At the OFR2 level, Co2NiAg3 in P3m1 (+2% biaxial strain in the (0001) plane, other dimensions held) shows a near-Fermi-level density of states (DOS, window half-width ≈ 0.2 eV) of 0.885 states/eV per atom, a spin polarization near the Fermi level of -64.66 % and a maximum local spin moment of 1.893 μ_B.

At the r2SCAN meta-GGA level, In2Ga2AsSb3 in R-3m (-2.25% uniaxial strain along [0001], other dimensions held) (remark: doubtful) shows a near-Fermi-level density of states (DOS, window half-width ≈ 0.2 eV) of 0.550 states/eV per atom.

At the BEEF-vdW level, Co5CuNi in I4mm, tetragonal shows a near-Fermi-level density of states (DOS, window half-width ≈ 0.2 eV) of 1.028 states/eV per atom, a spin polarization near the Fermi level of -71.95 % and a maximum local spin moment of 1.655 μ_B.

According to DFT-LDA, HgSbTe2 in Amm2, orthorhombic has a near-Fermi-level density of states (DOS, window half-width ≈ 0.2 eV) of 0.419 states/eV per atom and a mean magnitude of the group velocity on the Fermi surface of 7.948 10⁵ m/s.

At the r2SCAN meta-GGA level, Sc4SnTe3 in Pm-3m, cubic (on the lattice of Sc4GeTe3) shows a near-Fermi-level density of states (DOS, window half-width ≈ 0.2 eV) of 0.462 states/eV per atom, a Hill-averaged shear modulus GH of 43.08 GPa, an E_Hill of 109.9 GPa, a C11 of 196.1 GPa, a C12 of 24.39 GPa and a C44 of 26.09 GPa.

According to r2SCAN meta-GGA, BaIrO6Si in P312, trigonal (on the lattice of BaIrGeO6) has a near-Fermi-level density of states (DOS, window half-width ≈ 0.2 eV) of 0.196 states/eV per atom, a spin polarization near the Fermi level of 60.11 % and a maximum local spin moment of 1.500 μ_B.

At the mBEEF level, B27-BTi (+2.4% biaxial strain in the (010) plane, other dimensions held) shows a near-Fermi-level density of states (DOS, window half-width ≈ 0.2 eV) of 0.499 states/eV per atom.

According to DFT-LDA, Al5CuTi4 in P4/mmm, tetragonal (+0.75% shear strain between [001] and [110]) has a near-Fermi-level density of states (DOS, window half-width ≈ 0.2 eV) of 0.729 states/eV per atom, an E(ε) − E(0) of 0.319 meV/atom and a τ of 0.926 GPa.

At the WC level, AuSnBi in C2 shows a near-Fermi-level density of states (DOS, window half-width ≈ 0.2 eV) of 0.461 states/eV per atom.

According to r2SCAN meta-GGA, Mg2OSc6 in Fm-3m, cubic (-4.5% biaxial strain in the (110) plane, other dimensions held) has a near-Fermi-level density of states (DOS, window half-width ≈ 0.2 eV) of 0.883 states/eV per atom, an E(ε) − E(0) of 48.04 meV/atom and a half-trace of the in-plane stress tensor (compression negative) of -9.051 GPa.

At the r2SCAN meta-GGA level, Bi3CoMn in Cmmm, orthorhombic shows a near-Fermi-level density of states (DOS, window half-width ≈ 0.2 eV) of 0.492 states/eV per atom, a spin polarization near the Fermi level of -7.38 % and a maximum local spin moment of 3.978 μ_B.

According to HSE06 hybrid DFT, AlMnNb in P6_3/mmc, hexagonal (on the lattice of NbMnGa) has a near-Fermi-level density of states (DOS, window half-width ≈ 0.2 eV) of 0.434 states/eV per atom, a spin polarization near the Fermi level of 8.49 % and a maximum local spin moment of 3.678 μ_B.